Simulation summary

Crystal	Symmetry	expt.	Functional	Result
rhombohedral GaF3	R-3c	density 4.47 g/cm³ (rhombohedral), cohesive energy 4.35 eV per atom (heats of formation)	DFT-r2SCAN	density ρ 4.57 g cm⁻³; decomposition energy (negative if stable) -1028 meV per atom; crystal binding energy relative to isolated atoms 4.27 eV atom⁻¹
orthorhombic Sc2HfO5	Cmcm	-	DFT-r2SCAN	density ρ 5.40 g cm⁻³; decomposition energy (negative if stable) 15 meV per atom; crystal binding energy relative to isolated atoms 7.40 eV atom⁻¹
monoclinic MnNiSi2	P2_1/m	-	DFT-r2SCAN	density ρ 5.66 g cm⁻³; decomposition energy (negative if stable) 102 meV per atom; crystal binding energy relative to isolated atoms 4.62 eV atom⁻¹; DOS(EF) 0.32 per eV per atom
tolovkite (IrSbS)	-	density 10.45 g/cm³ (pyrite type, 298 K, ordered, X-ray density)	DFT-r2SCAN	density ρ 10.26 g cm⁻³; decomposition energy (negative if stable) -109 meV per atom; crystal binding energy relative to isolated atoms 4.77 eV atom⁻¹
MnIrO4	I41md	-	DFT-r2SCAN	density ρ 8.66 g cm⁻³; decomposition energy (negative if stable) 18 meV per atom; crystal binding energy relative to isolated atoms 5.08 eV atom⁻¹
orthorhombic CaSc2O4	Pnma	density 3.89 g/cm³	DFT-r2SCAN	density ρ 3.93 g cm⁻³; decomposition energy (negative if stable) -16 meV per atom; crystal binding energy relative to isolated atoms 6.75 eV atom⁻¹
Na2Mg2(SO4)3	C2/c	-	DFT-r2SCAN	density ρ 2.68 g cm⁻³; decomposition energy (negative if stable) 0 meV per atom; crystal binding energy relative to isolated atoms 4.63 eV atom⁻¹
trigonal ordered AgIn0.5Ga0.5O2	P-3m1	-	DFT-r2SCAN	density ρ 7.23 g cm⁻³; decomposition energy (negative if stable) 49 meV per atom; crystal binding energy relative to isolated atoms 4.08 eV atom⁻¹
Ba3MoN3	P63/m	-	DFT-HSE06	density ρ 5.31 g cm⁻³; decomposition energy (negative if stable) 20 meV per atom
Ag2In2Te3Se	C2	-	DFT-r2SCAN	density ρ 5.79 g cm⁻³; decomposition energy (negative if stable) 6 meV per atom; crystal binding energy relative to isolated atoms 2.89 eV atom⁻¹
tetragonal BaPd2As2	I4/mmm	-	r²SCAN+rVV10	density ρ 7.95 g cm⁻³; decomposition energy (negative if stable) -18 meV per atom; crystal binding energy relative to isolated atoms 4.31 eV atom⁻¹; DOS(EF) 0.39 per eV per atom
tetragonal Ag5Te4	I4/m	-	r²SCAN+rVV10	density ρ 8.14 g cm⁻³; decomposition energy (negative if stable) 60 meV per atom; crystal binding energy relative to isolated atoms 2.88 eV atom⁻¹; DOS(EF) 0.42 per eV per atom
La4ThSb5	I4/m	-	DFT-PBEsol	density ρ 7.03 g cm⁻³; decomposition energy (negative if stable) 0 meV per atom; DOS(EF) 0.28 per eV per atom
RhSbSe	P213	density 8.56 g/cm³ (pyrite type, 298 K, ordered, X-ray density)	r²SCAN+rVV10	density ρ 8.46 g cm⁻³; decomposition energy (negative if stable) -133 meV per atom; crystal binding energy relative to isolated atoms 4.42 eV atom⁻¹
hexagonal Zr5GeSb3	P6_3/mcm	-	DFT-r2SCAN	density ρ 7.77 g cm⁻³; decomposition energy (negative if stable) -21 meV per atom; crystal binding energy relative to isolated atoms 5.32 eV atom⁻¹; DOS(EF) 0.49 per eV per atom
tetragonal Ti3AlC	P4/mbm	-	DFT-r2SCAN	density ρ 4.19 g cm⁻³; decomposition energy (negative if stable) -10 meV per atom; crystal binding energy relative to isolated atoms 5.72 eV atom⁻¹; DOS(EF) 0.54 per eV per atom
Hf2GaC	P63/mmc	-	r²SCAN+rVV10	density ρ 11.33 g cm⁻³; decomposition energy (negative if stable) 23 meV per atom; crystal binding energy relative to isolated atoms 6.89 eV atom⁻¹; DOS(EF) 0.25 per eV per atom
Y2Rh3In	R-3m	-	DFT-r2SCAN	density ρ 8.73 g cm⁻³; decomposition energy (negative if stable) 87 meV per atom; crystal binding energy relative to isolated atoms 5.24 eV atom⁻¹; DOS(EF) 0.55 per eV per atom
tetragonal ordered Ti2Ga0.5Al2.5	P4/m	-	DFT-r2SCAN	density ρ 4.15 g cm⁻³; DOS(EF) 0.56 per eV per atom
tetragonal CaCo2Si3	I4/mmm	-	DFT-r2SCAN	density ρ 4.47 g cm⁻³; decomposition energy (negative if stable) 151 meV per atom; crystal binding energy relative to isolated atoms 4.62 eV atom⁻¹; DOS(EF) 0.52 per eV per atom
LiSrYS3	Cmcm	-	DFT-r2SCAN	density ρ 3.47 g cm⁻³; decomposition energy (negative if stable) 23 meV per atom; crystal binding energy relative to isolated atoms 4.93 eV atom⁻¹
Ba3Fe2WO9	P63mc	-	r²SCAN+U	density ρ 6.90 g cm⁻³; decomposition energy (negative if stable) -16 meV per atom
ZrMnPt6	P4/mmm	-	DFT-r2SCAN	density ρ 17.47 g cm⁻³; decomposition energy (negative if stable) -5 meV per atom; crystal binding energy relative to isolated atoms 6.20 eV atom⁻¹; DOS(EF) 0.68 per eV per atom
rhombohedral Al2(SeO4)3	R-3	density 3.56 g/cm³ (rhombohedral, powder)	DFT-r2SCAN	density ρ 3.61 g cm⁻³; decomposition energy (negative if stable) -23 meV per atom; crystal binding energy relative to isolated atoms 4.29 eV atom⁻¹